Formula & Symmetry & System & Theory & Surface energy [J/m²] & measured \\
\hline
intermetallic Hg2Cd(0 0 1) slab & No. 139 & Hg-terminated, with Cd beneath & r2SCAN meta-GGA & 0.62 & - \\
Heusler Co2ZrSn(1 0 0) slab & No. 225 & terminated by half a plane of Co, with ZrSn beneath & r2SCAN meta-GGA & 2.29 & - \\
KNOF2 & Pnma & (001) surface, ending in O over N, 2 F, K and O & r2SCAN meta-GGA & 0.23 & - \\
ordered inverse spinel Mg2TiO4(0 0 1) slab & - & terminated by half a plane of Mg, with O beneath & r2SCAN meta-GGA & 1.26 & - \\
intermetallic VAuAl(1 0 0) slab & No. 129 & VAuAl-terminated, with VAuAl beneath & r2SCAN meta-GGA & 1.76 & - \\
alpha-B2O3(01-11) slab & No. 152 & BO2-terminated, with O beneath & r2SCAN meta-GGA & 0.38 & B2O3 (phase not stated): mean surface energy 0.096 J/m² (solid) \\
CuAl2Si2O7F2 & Pnma & (010) surface, ending in F over Al & r2SCAN meta-GGA & 0.91 & - \\
Y5Ru2O12 & C2/m & (100) surface, ending in Y over Y and 2 O & r2SCAN meta-GGA & 1.66 & - \\